First-principles data

- Sb2Se2Te in R3m, silicon substituting for tellurium (Si_Te), 25% Si doping: r2SCAN+D3(BJ) cell parameter a 4.068 angstrom, length of lattice vector c 29.04 angstrom, average distance from the dopant site to its 3 nearest neighbors 2.658 angstrom, relative variation of the volume per atom -3.813 %
- Al3ZnAg4Ca2 in P-4m2: DFT (r2SCAN) cell parameter a 4.319 angstrom, length of lattice vector c 11.04 angstrom